A (10-17)-oriented surface of HfTiFe3Ga (space group R3m) was studied in r²SCAN, where its surface energy equals 2.4 J/m².

Ca2FeN3 (space group C2/c) was studied in r²SCAN, where its shear modulus equals 52 GPa and its Young's modulus equals 133 GPa.